DFT results

Crystal	Space group	System	Method	Remark	Work function [eV]
Zr3S	Cmcm	(010) surface, 15.0 Å film	r2SCAN+SOC	-	3.8
InRu$_{4}$Sc$_{5}$ (101)	#123	6.3 Å thick film	r2SCAN+rVV10	-	3.6
TaBa$_{2}$As$_{3}$ (100)	#63	6.4 Å thick film	r²SCAN	-	2.2
hafnium ditelluride	#166	2D sheet, 3-layer	GAM	doubtful	4.6
GaCu$_{2}$Ti (110)	#225	6.3 Å thick film	r²SCAN	-	4.6
Cu$_{2}$Pd$_{5}$Ti (100)	#139	5.9 Å thick film	r²SCAN	-	4.7
Ca2Pd2Cu	-	(100) film, about 7 Å thick (on the ordered crystal's own axes), with Sr for the outermost Ca	r²SCAN	-	2.8
Ba3MnSb2O6	P-3m1	(10-10) surface, 15.0 Å film	HSE	-	2.9
SrAu2Ga	P63/mmc	(10-10) surface, 11.7 Å film	r²SCAN	-	3.4
AlAgZr (100)	#63	9.3 Å thick film	r²SCAN	-	3.6
Ti$_{2}$TaSi$_{3}$ (100)	#10	11.2 Å thick film	r2SCAN+SOC	-	3.4
Y6CSe3S2	C2/m	(010) surface, 5.8 Å film	optB86b-vdW	-	3.1
Ga$_{2}$ZnSr$_{2}$ (010)	#12	7.1 Å thick film	HSE12	-	3.3
Pt5Ni	P-62m	(10-10) surface, 4.1 Å film	HISS	doubtful	5.0
BaLa2Pt	R-3m	(11-20) surface, 8.4 Å film	optB88-vdW	-	1.7
NiPtCo$_{2}$Fe$_{2}$ (11-20)	#164	8.1 Å thick film	HISS	-	4.4
Zn$_{3}$La$_{2}$Ba (110)	#123	10.7 Å thick film	optPBE-vdW	-	3.0
Co2GaAl	Fm-3m	(110) surface, 8.0 Å film	r²SCAN	doubtful: the cells may be in different spin or electronic states, so their differences needn't come from the stated change	4.9
ScSbSe (110)	#129	5.4 Å thick film	SCAN+rVV10	-	3.5
Fe10Si	-	(100) film, about 10 Å thick	optB88-vdW	-	3.8
NbHf$_{3}$CN$_{2}$ (100)	#107	9.0 Å thick film	r²SCAN	-	3.0
Mo$_{2}$NbSSe$_{5}$	#8	2D sheet, 1-layer slab	BEEF-vdW	doubtful	5.7
TaMoNiAl	F-43m	(110) surface, 6.5 Å film	vdW-DF3-opt2	-	4.7
Zn$_{2}$Ni$_{3}$La	-	slab cut parallel to the (110) plane, around 12 Å in thickness, indices relative to the ordered structure's axes	HSE	-	3.5